DFT results

According to r²SCAN, a (011) slab of orthorhombic Ir4ZnB3 (Pmmm) (Zn-terminated, with Ir, B, Ir and B beneath) has a work function of 4.8 eV. According to r²SCAN, a (10-11) slab of hexagonal PrPt4B (P6/mmm) (Pr-terminated, with Pt beneath) has a work function of 3.5 eV. At the r²SCAN level, a (110) slab of cubic ScTiFe4 (F-43m) (terminated by a half layer of Fe, with ScTiFe2 beneath) shows a work function of 3.7 eV. At the r²SCAN level, a (100) slab of orthorhombic CaLaPdZn (Amm2) (CaPd-terminated, with LaZn beneath) shows a work function of 3.0 eV. At the r²SCAN level, the (0001) surface of GaTi3N2 (P63/mmc) (ending in Ti over N) shows a work function of 4.8 eV. According to r²SCAN, the (110) surface of Fe4Pt (I4/m) (ending in Pt over Fe) has a work function of 4.7 eV. At the r²SCAN level, a (001) slab of orthorhombic W3CoB3 (Cmcm) (terminated by a half layer of Co, with WB beneath) shows a work function of 4.7 eV. According to r²SCAN, a (110) slab of cubic CaAu5 (F-43m) (CaAu3-terminated, with 2 Au beneath) has a work function of 3.6 eV.